Calculations on the gas-phase dissociation RuFCl2⁻ → RuCl2 + F⁻ with ωB97M-V//ωB97X-D3(BJ) (remark: not checked against measurements) yield a 0 K dissociation energy of 3.50 eV.

With ωB97M-V//ωB97X-D3(BJ), we obtain for the gas-phase dissociation MoCpF2⁻ → MoF2 + Cp⁻ (remark: not checked against measurements) a 0 K dissociation energy of 3.12 eV.

Calculations on the gas-phase dissociation GaBr3(OMe2)⁺ → GaBr3⁺ + Me2O with ωB97M-V//ωB97X-D3(BJ) (remark: not checked against measurements) yield a 0 K dissociation energy of 1.94 eV.

Calculations on anion dissociation (ZrH$_2$⁻ → ZrH + H⁻, gas phase) with ωB97M-V//ωB97X-D3(BJ) (remark: not checked against measurements; a ground state's spin is unsure) yield a 0 K dissociation energy of 2.99 eV.

Calculations on the gas-phase dissociation HfF2(NH2)⁺ → HfF2⁺ + NH2 with ωB97M-V//ωB97X-D3(BJ) (remark: not checked against measurements) yield a 0 K dissociation energy of 4.95 eV.

Calculations on the gas-phase dissociation SiMe2⁺ → SiMe⁺ + CH3 with ωB97M-V//ωB97X-D3(BJ) (remark: not checked against measurements) yield a 0 K dissociation energy of 2.27 eV.

Calculations on the gas-phase dissociation TaCl4(acac)⁺ → TaCl3(acac)⁺ + Cl (acac: acetylacetonato) with ωB97M-V//ωB97X-D3(BJ) (remark: not checked against measurements) yield a 0 K dissociation energy of 1.06 eV.

With ωB97M-V//ωB97X-D3(BJ), we obtain for NH$_2$ elimination from gaseous NiCl(NH$_2$)⁺ yielding NiCl⁺ (remark: not checked against measurements; a ground state's spin is unsure; spin-contaminated) a 0 K dissociation energy of 2.76 eV.